DFT results

MgRuBi [I4/mmm] by r2SCAN → reflectance dip wavelength 490 nm, reflectance at the dip 40 %
Mg8Au2In3 [Cmmm] by r2SCAN → reflectance dip wavelength 490 nm, reflectance at the dip 62 %
Sc5HfNi6 [Immm] by r2SCAN → reflectance dip wavelength 550 nm, reflectance at the dip 33 %
Zr3S4 [Cmmm] by r2SCAN → reflectance dip wavelength 440 nm, reflectance at the dip 12 %
La3IrAu2 [C2/m] by r2SCAN → reflectance dip wavelength 490 nm, reflectance at the dip 22 %
Y6Mg2C [C2/m] by r2SCAN → reflectance dip wavelength 460 nm, reflectance at the dip 36 %
La2AlSi2 [P4/mbm] by r2SCAN → reflectance dip wavelength 400 nm, reflectance at the dip 51 %
Mn3Fe [I4/mmm] by r2SCAN → reflectance dip wavelength 490 nm, reflectance at the dip 53 %
LiThPdGe2 [I-4m2] by r2SCAN → reflectance dip wavelength 480 nm, reflectance at the dip 46 %
CaSi [Pnma] by r2SCAN → reflectance dip wavelength 450 nm, reflectance at the dip 35 %
SrAuCd [Pnma] by r2SCAN → reflectance dip wavelength 490 nm, reflectance at the dip 54 %
La4Pt3Te [P63/mmc] by r2SCAN → reflectance dip wavelength 510 nm, reflectance at the dip 17 %
SrAu4GaAl8 [P4mm] by r2SCAN → reflectance dip wavelength 540 nm, reflectance at the dip 32 %
Ag2BiO3 [Pnna] by r2SCAN → reflectance dip wavelength 520 nm, reflectance at the dip 16 %
La3Tl5 [Cmcm] by r2SCAN → reflectance dip wavelength 400 nm, reflectance at the dip 46 %
Ba3O2F [Immm] by r2SCAN → reflectance dip wavelength 500 nm, reflectance at the dip 0.0 %